compound	system	method	remark	binding energy (positive if bound) relative to interstitial H 5.1 Å into the GaN (Fermi level at the VBM of GaN) [eV]	binding energy (positive if bound) relative to interstitial H 5.1 Å into the GaN (Fermi level at mid-gap of GaN) [eV]	binding energy (positive if bound) relative to interstitial H 5.1 Å into the GaN (Fermi level at the CBM of GaN) [eV]
N dangling bond (backed by three Ga) with added H near the interface of Al2O3 on GaN(0001)	d = 1.3 Å into GaN, interface 2: N-polar GaN(000-1)/Al2O3	HSE	one site in one model; a lower structure may be missing; not checked against measurements	1.79	3.27	2.59